Simulation summary

## RuAl₂ (I4/mmm, #139), substitutional Ge impurity at the Al site, 1 in every 32 substituted
rev-vdW-DF2 results
remark: doubtful: it includes the strain energy of another functional's geometry
substitutional energy: 1.03 eV

## NiAs-type AlP (P63/mmc), Sn substituting for Al, 1 in 36
r2SCAN+D3(BJ) results
substitutional energy: 1.68 eV

## K₂N₂F (P1̄, #2), substitutional P impurity at the N site, 1 in every 14 substituted
GGA-PBEsol results
substitutional energy: 0.64 eV

## Zr₂Ni₁₂Si₇ (P3̄, #147), substitutional Ge impurity at the Si site (6-fold site), 1 in every 14 substituted
r2SCAN+SOC results
remark: doubtful: it includes the strain energy of another functional's geometry
substitutional energy: 0.42 eV

## calcium titanate-type MgAl₂O₄, substitutional P impurity at the O site (next to 2 Al and 2 Mg), 1 in every 40 substituted
vdW-DF-cx results
remark: doubtful: it includes the strain energy of another functional's geometry
substitutional energy: 9.68 eV

## Nb₄VRu (P4/mmm, #123), substitutional Cu impurity at the Ru site, 1 in every 4 substituted
AM05 results
remark: doubtful: it includes the strain energy of another functional's geometry
substitutional energy: 1.60 eV

## fluorite-type PtSn₂ (Fm3̄m, #225), substitutional Nb impurity at the Pt site, 1 in every 8 substituted
HSE06 results
remark: doubtful
substitutional energy: 2.78 eV

## CdHg₃Zn₂S₆ (P3m1, #156), substitutional Mg impurity at the Zn site (site 2 of 2), 1 in every 6 substituted
PET-OMAD-S (machine-learned potential) results
substitutional energy: -1.36 eV

## Hf₃Zr₂C₄N (R3̄m, #166), substitutional O impurity at the N site, 1 in every 4 substituted
GGA-PBEsol results
substitutional energy: -1.76 eV

## Li2NbOsO6 (R-3), Ta substituting for Os, 1 in 4
vdW-DF-C09 results
remark: not the ground state; doubtful: it includes the strain energy of another functional's geometry
substitutional energy: -7.04 eV

## ScIn₂Hf₄N₇ (C2/m, #12), substitutional Pb impurity at the In site, 1 in every 4 substituted
r2SCAN+SOC results
remark: doubtful: it includes the strain energy of another functional's geometry
substitutional energy: 1.95 eV

## PtPd3Al3Ge (R3), In substituting for Pd, 1 in 12
r2SCAN+SOC results
remark: doubtful: it includes the strain energy of another functional's geometry
substitutional energy: 3.21 eV

## K2NaCuF6 (Fm-3m), Hg substituting for Cu, 1 in 4
MACE-MPA-0 (machine-learned potential) results
substitutional energy: 1.74 eV

## Sc₂Ga₂AlN₅ (R3m, #160), substitutional Zr impurity at the Sc site (site 2 of 2), 1 in every 8 substituted
r²SCAN results
substitutional energy: 1.41 eV

## CdC₂O₄ (P2₁/c, #14), substitutional B impurity at the C site, 1 in every 8 substituted
r2SCAN+D4 results
substitutional energy: -0.56 eV

## orthorhombic GeSe, substitutional S impurity at the Se site, 1 in every 16 substituted
rVV10 results
substitutional energy: -0.31 eV

## BaSc₂S₃ (P3̄m1, #164), substitutional In impurity at the Sc site, 1 in every 8 substituted
LDA results
remark: doubtful: it includes the strain energy of another functional's geometry
substitutional energy: 3.95 eV

## trirutile NiTa₂O₆, substitutional Bi impurity at the Ta site, 1 in every 8 substituted
r²SCAN results
substitutional energy: 8.06 eV

## MgCu2SiS4 (Pmn21), Ag substituting for Mg, 1 in 4
SevenNet-0 (machine-learned potential) results
substitutional energy: 2.36 eV

## RbSb (P2₁/c, #14), substitutional Si impurity at the Sb site (8-fold site), 1 in every 16 substituted
HSE06 results
substitutional energy: 1.59 eV

## Cr3GaC2 (P63/mmc), Sb substituting for Cr (6-fold site), 1 in 24
r²SCAN results
remark: doubtful
substitutional energy: 5.82 eV

## InGaAlP₃ (Pm, #6), substitutional Pb impurity at the Ga site (site 1 of 2), 1 in every 4 substituted
HSE06 results
remark: doubtful: it includes the strain energy of another functional's geometry
substitutional energy: 2.27 eV

## Hf₂Zn₂Ga (P4/mbm, #127), substitutional Hg impurity at the Ga site, 1 in every 6 substituted
MACE-MPA-0 (machine-learned potential) results
substitutional energy: 0.74 eV

## Mg₄La₂PtPd (Amm2, #38), substitutional Y impurity at the La site (next to 10 Mg and 3 Pd), 1 in every 6 substituted
r²SCAN results
substitutional energy: 0.07 eV